Simulation summary

Crystal, Symmetry, Theory, Formation energy from the elements [eV per atom], experimental value
CrO6PaPb, P312, DFT (r2SCAN), -2.44, -
PtRuSb6, C2/m, r2SCAN+rVV10, -0.34, -
AlPt9Y2, Cmmm, DFT (r2SCAN), -0.91, -
AuH4I3N, P-1, r2SCAN+rVV10, -0.34, -
CsF6NpTl, P312, r2SCAN+U, -3.29, -
F5Tl2, C2/c, DFT (r2SCAN), -1.96, -
B8V3W3, Pmm2, DFT (r2SCAN), -0.62, -
CrI4Mn, C2/m, r2SCAN+U+rVV10, -0.69, -
LaNNiP, P4/nmm, DFT (r2SCAN), -1.30, -
Se2Te6Ti5, C2/m, r2SCAN+rVV10, -0.99, -
ClHPa, R-3m, r2SCAN+rVV10, -1.09, -
La2Rh, Cmcm, DFT (r2SCAN), -0.58, -
GeNb2Ni2Si, Pmc2_1, DFT (r2SCAN), -0.64, -
C15H12BF4N3O, P-1, r2SCAN+rVV10, -0.50, -
CsClO4, Pnma, DFT (r2SCAN), -0.75, formation enthalpy = -443.1 kJ/mol (298 K)
ZnSe2O5, C2/c, DFT (r2SCAN), -1.01, "ZnSe2O5 (Pbcn): formation enthalpy = -888.3 kJ/mol, or -1.151 eV/atom (single crystal, 298.15 K, solution calorimetry)"
F7FrTl2, Cmmm, DFT (r2SCAN), -2.24, -
HfNp3O12Rb2, R-3m, r2SCAN+U, -2.95, -
CoCrMnO4, P4_122, r2SCAN+U, -1.97, -
Rb3Gd(PO4)2, P-3m1, DFT (r2SCAN), -2.77, -
CuPbSe3Tb, Pnma, DFT (r2SCAN), -1.19, -
β-palladium chloride, R-3, r2SCAN+rVV10, -0.71, PdCl2 (phase not stated): formation enthalpy = -41 kcal/mol (298 K)
In4IrLa, Pmma, DFT (r2SCAN), -0.54, -
Cs2PdSe4W, Fddd, r2SCAN+rVV10, -0.91, -